First-principles data

orthorhombic ordered Ba0.5Ca0.5H2 (Pmn21) by PBE+D3(BJ) → formation energy -0.57 eV/atom
orthorhombic InNaS2 (Pna21) by DFT (PBEsol) → formation energy -0.87 eV/atom
ThSbSe (P4/nmm) by r²SCAN+SOC → formation energy -1.45 eV/atom
GaAl3As4 (Cm), Cm order with 46% unlike pairs by DFT (PBEsol) → formation energy -0.40 eV/atom
rhombohedral lithium tantalate (LiTaO3) (R-3), R3 site ordering, fraction of unlike pairs = 57% by MACE-MPA-0 (machine-learned potential) → formation energy -2.74 eV/atom [expt.: LiTaO3 (hexagonal, R3c): formation enthalpy -1419.2 kJ/mol (298 K)]
monoclinic Sn3S2Se4 (Cm) by DFT (LDA) (remark: doubtful: it includes the strain energy of another functional's geometry) → formation energy -0.38 eV/atom
monoclinic NiTi2HfSi4 (Pm) by DFT (PBEsol) (remark: doubtful: it includes the strain energy of another functional's geometry) → formation energy -0.62 eV/atom
orthorhombic ordered Ba0.5Sr0.5RuO3 (Amm2) by AM05 (remark: doubtful: it includes the strain energy of another functional's geometry) → formation energy -1.79 eV/atom